Calculated properties

CaFeSi2 in P21/m | r²SCAN | Fe–Si nearest-neighbor distance: 2.30 Å | Ca–Si nearest-neighbor distance: 2.96 Å
CuH2C10O4F12 in P-1 | r²SCAN+rVV10 | H–C nearest-neighbor distance: 1.08 Å | C–O nearest-neighbor distance: 1.26 Å | C–F nearest-neighbor distance: 1.33 Å | Cu–O nearest-neighbor distance: 1.91 Å
Na2NpI6 in R-3 | r²SCAN+rVV10 | Np–I nearest-neighbor distance: 3.01 Å | Na–I nearest-neighbor distance: 3.17 Å
K3FeIn2O6 in C2/m | r²SCAN+U | Fe–O nearest-neighbor distance: 2.10 Å | In–O nearest-neighbor distance: 2.21 Å | K–O nearest-neighbor distance: 2.66 Å
Co4Pt in Imma | r²SCAN | Co–Co nearest-neighbor distance: 2.29 Å | Co–Pt nearest-neighbor distance: 2.54 Å
Sc3GaN in Pm-3m | r²SCAN | Sc–N nearest-neighbor distance: 2.18 Å | Sc–Ga nearest-neighbor distance: 3.09 Å
HoB4 in P4/mbm | r²SCAN | B–B nearest-neighbor distance: 1.62 Å | Ho–B nearest-neighbor distance: 2.71 Å
Ti2OsPtSb2 in I-42d | r²SCAN | Os–Sb nearest-neighbor distance: 2.65 Å | Ti–Os nearest-neighbor distance: 2.65 Å | Pt–Sb nearest-neighbor distance: 2.69 Å
CsNaOsO4 in I-4 | r²SCAN | Os–O nearest-neighbor distance: 1.78 Å | Na–O nearest-neighbor distance: 2.32 Å | Cs–O nearest-neighbor distance: 3.18 Å
C11H9N5O8 in Cc | r²SCAN+rVV10 | C–C nearest-neighbor distance: 1.37 Å
CrFeRuAl in Imm2 | r²SCAN | Cr–Fe nearest-neighbor distance: 2.50 Å | Cr–Ru nearest-neighbor distance: 2.54 Å | Ru–Al nearest-neighbor distance: 2.55 Å
Pd4As3Se5 in R3 | r²SCAN | Se–Se nearest-neighbor distance: 2.40 Å | As–Se nearest-neighbor distance: 2.42 Å | Pd–As nearest-neighbor distance: 2.52 Å
Sr2Pd12Sb7 in P-3 | r²SCAN | Pd–Sb nearest-neighbor distance: 2.64 Å | Sr–Sb nearest-neighbor distance: 3.38 Å
La3Au2Al4 in C2/m | r²SCAN | Au–Al nearest-neighbor distance: 2.52 Å | La–La nearest-neighbor distance: 3.25 Å | La–Al nearest-neighbor distance: 3.27 Å
RbAsS3 in P21 | r²SCAN+rVV10 | S–S nearest-neighbor distance: 2.04 Å | As–S nearest-neighbor distance: 2.13 Å | Rb–S nearest-neighbor distance: 3.39 Å
YNiGa4 in Cmcm | r²SCAN | Ni–Ga nearest-neighbor distance: 2.32 Å | Ga–Ga nearest-neighbor distance: 2.59 Å | Y–Ga nearest-neighbor distance: 2.89 Å
Y3ScP4 in P2/c | r²SCAN | Sc–P nearest-neighbor distance: 2.73 Å | Y–P nearest-neighbor distance: 2.79 Å
V2Mn3CoSi2 in R3m | r²SCAN | V–Mn nearest-neighbor distance: 2.36 Å | Mn–Si nearest-neighbor distance: 2.40 Å | Co–Si nearest-neighbor distance: 2.43 Å
LaZr2Zn in P4mm | r²SCAN | Zr–Zn nearest-neighbor distance: 2.91 Å | Zr–Zr nearest-neighbor distance: 3.13 Å | La–Zn nearest-neighbor distance: 3.24 Å
Sc6RhGa5 in Cmmm | r²SCAN | Sc–Rh nearest-neighbor distance: 2.83 Å | Sc–Ga nearest-neighbor distance: 2.84 Å
Ti6Pd5Sb in Cmmm | r²SCAN | Ti–Pd nearest-neighbor distance: 2.73 Å | Pd–Pd nearest-neighbor distance: 2.81 Å | Pd–Sb nearest-neighbor distance: 2.86 Å
LiLa2ThS5 in Cmc21 | r²SCAN | Li–S nearest-neighbor distance: 2.35 Å | Th–S nearest-neighbor distance: 2.68 Å | La–S nearest-neighbor distance: 2.91 Å
CrMoSiO6 in P42nm | r²SCAN+U | Si–O nearest-neighbor distance: 1.78 Å | Mo–O nearest-neighbor distance: 1.94 Å | Cr–O nearest-neighbor distance: 1.96 Å
Sc2Rh2In3 in C2/m | r²SCAN | Rh–In nearest-neighbor distance: 2.69 Å | Sc–Rh nearest-neighbor distance: 2.73 Å
ordered LaAu2In0.5Ga1.5 in P-4m2 | r²SCAN | Au–Ga nearest-neighbor distance: 2.51 Å | Au–In nearest-neighbor distance: 2.72 Å | La–Ga nearest-neighbor distance: 3.40 Å
RaPbF4 in P4/nmm | r²SCAN+rVV10 | Pb–F nearest-neighbor distance: 2.16 Å | Ra–F nearest-neighbor distance: 2.69 Å
Zr6Pd16Al7 in Fm-3m | r²SCAN | Pd–Al nearest-neighbor distance: 2.51 Å | Zr–Pd nearest-neighbor distance: 2.87 Å
CsRb2Bi in Fm-3m | r²SCAN+rVV10 | Cs–Rb nearest-neighbor distance: 3.88 Å | Rb–Bi nearest-neighbor distance: 3.88 Å
Ni2Cu in Immm | r²SCAN | Ni–Ni nearest-neighbor distance: 2.46 Å | Ni–Cu nearest-neighbor distance: 2.47 Å
LiZnPO4·H2O in Pna21 | r²SCAN | H–O nearest-neighbor distance: 0.97 Å | P–O nearest-neighbor distance: 1.54 Å | Li–O nearest-neighbor distance: 1.92 Å | Zn–O nearest-neighbor distance: 1.92 Å
CaMgSi2O6 in C2/c | r²SCAN | Si–O nearest-neighbor distance: 1.60 Å | Mg–O nearest-neighbor distance: 1.96 Å | Ca–O nearest-neighbor distance: 2.24 Å
K6Po2O in P-3m1 | r²SCAN+rVV10 | K–O nearest-neighbor distance: 2.59 Å | K–Po nearest-neighbor distance: 3.67 Å